r2SCAN on HSE06 geometries run on sinoite (Si2N2O), boron–nitrogen defect pair (BSi–NO), charge 0, spin 1, about C1 symmetry, nucleus: B with 4 N at 1.55 to 1.59 Å, part of the defect, 1.59 Å from the atom with the most spin (remark: in a test radical the isotropic part was over 25% off the all-electron value) finished: isotropic hyperfine parameter a for ¹¹B = -18.3 MHz, ¹¹B anisotropic hyperfine constant b (A∥ = a + 2b) = 2.02 MHz
LAK on r2SCAN geometries run on amorphous oxide of In and Zn in the atomic ratio 1:3, H atom (neighbours Zn at 1.58 Å (which has 3 O), In at 1.95 Å (5 O); nearest O at 2.54 and 2.85 Å) at interstitial H (charge -1; as H on metal; nearest metals Zn at 1.6 Å, In at 1.9 Å, Zn at 2.4 Å, Zn at 3.1 Å and Zn at 3.4 Å) (remark: such values missed their lab check, which had only other elements; a learned potential made the glass; usually not the lowest form at this charge) finished: ²H NMR quadrupolar coupling parameter C_Q = 0.091 MHz, EFG tensor asymmetry = 0.14
DFT (r2SCAN) run on non-crystalline In–Ga–Zn oxide with [In]:[Ga]:[Zn] = 1:2:1, Ga atom (bonded to 5 O; 3.49 Å from the defect) at interstitial H (charge +1; as a hydroxyl; nearest metals Zn at 2.4 Å, Ga at 2.5 Å, In at 2.7 Å, Zn at 2.8 Å and Zn at 2.9 Å) (remark: not checked against measurements; a learned potential made the glass; without the cell's charged background, about 0.2 eV higher per unit of positive charge; with the core hole its sign may differ) finished: Ga 1s XPS binding energy shift (initial-state approximation) referenced to the mean of all Ga sites in the defect-free film = 0.11 eV, initial-state Ga 1s core-level binding energy shift relative to the same atom in the defect-free structure = 0.13 eV
DFT (r2SCAN) run on RuSi [Pm-3m], (110)[001] shear superimposed on a constant hydrostatic tensile stress of 2 GPa, other stress components relaxed, stress and strain relative to the hydrostatic state (remark: not checked against measurements; approximate; only a few wavevectors were tested) finished: true stress at the onset of the first instability (soft phonon mode) = 10.2 GPa, engineering shear strain at which the crystal first becomes unstable = 11.5 %
ωB97X-D3(BJ) run on gaseous Co(acac)(C4H6), name: (acetylacetonato)(butadiene)cobalt finished: ZPE correction = 5.483 eV
r2SCAN+rVV10 run on AlInS3 quintuple layer of α-In2Se3 type (S-In-S-Al-S from the top), AbBaC-stacked polar form on its own relaxed lattice, the reference polar form having its fourfold metal below (remark: not checked against measurements) finished: energy difference ΔE with respect to the polar phase = -5.45 meV per 5-atom cell
dielectric-dependent r2SCAN hybrid on r2SCAN geometries run on Si [Fd-3m], W_Si at a 60-degree perfect dislocation, Burgers vector 1/2⟨110⟩, line along ⟨110⟩, glide plane (111), core structure: glide set, with a 5/7 ring and its core atoms paired along the line, one defect per 15.4 Å of line (remark: the same calculation in r2SCAN missed its lab check) finished: defect–dislocation interaction energy at defect charge q = 0, with attraction counted as positive = 0.99 eV
HSE06//r2SCAN+rVV10 run on clean GaAs(110) surface after uptake of 4.4 Br atoms/nm², removal of one surface atom as GaBr(g), 1.35 nm² surface cell (remark: not checked against measurements; a rebuilt layer, which a real surface needn't reach; an upper bound) finished: ΔE_rem (minimum over sites found, any ligands supplied by the surface) = 3.21 eV